Computed values

hybrid DFT (HSE06) run on Rb2MgH4 in I4/mmm, on the lattice of Cs2MgH4 finished: elastic constant C33 = 2.95 GPa, elastic constant C44 = 9.68 GPa, Poisson's ratio (Hill average) = 0.018, longitudinal speed of sound in a polycrystal = 2.691 km/s, transverse speed of sound in a polycrystal = 1.885 km/s, elastic Debye temperature = 225.3 K
DFT (PBEsol) run on LiRhSe2 in P-3m1, at 4 GPa finished: elastic constant C33 = 83.76 GPa, elastic constant C44 = 47.68 GPa, Poisson's ratio (Hill average) = 0.274, longitudinal speed of sound in a polycrystal = 4.557 km/s, transverse speed of sound in a polycrystal = 2.543 km/s, elastic Debye temperature = 331.4 K
DFT (r2SCAN) run on MgZrPt in P-62m finished: elastic constant C33 = 145.4 GPa, elastic constant C44 = 56.47 GPa, Poisson's ratio (Hill average) = 0.378, longitudinal speed of sound in a polycrystal = 4.385 km/s, transverse speed of sound in a polycrystal = 1.943 km/s, elastic Debye temperature = 245.3 K
DFT (LDA) run on Nb2NiAl3 in R-3m finished: elastic constant C33 = 331.1 GPa, elastic constant C44 = 114.0 GPa, Poisson's ratio (Hill average) = 0.231, longitudinal speed of sound in a polycrystal = 7.285 km/s, transverse speed of sound in a polycrystal = 4.307 km/s, elastic Debye temperature = 585.5 K
DFT (r2SCAN) run on Ti3NiTe6 in R-3 finished: elastic constant C33 = 86.45 GPa, elastic constant C44 = 34.30 GPa, Poisson's ratio (Hill average) = 0.245, longitudinal speed of sound in a polycrystal = 3.817 km/s, transverse speed of sound in a polycrystal = 2.218 km/s, elastic Debye temperature = 253.2 K
DFT (PBEsol) run on CaOsCoC2 in I-4m2 finished: elastic constant C33 = 169.3 GPa, elastic constant C44 = 14.26 GPa, Poisson's ratio (Hill average) = 0.327
DFT (r2SCAN) run on Ti2CoPd2Si4 in P-3m1 finished: elastic constant C33 = 229.0 GPa, Poisson's ratio (Hill average) = 0.427
DFT (LDA) run on PbH2S2 in P-3m1 finished: elastic constant C33 = 25.21 GPa, elastic constant C44 = 9.21 GPa, Poisson's ratio (Hill average) = 0.366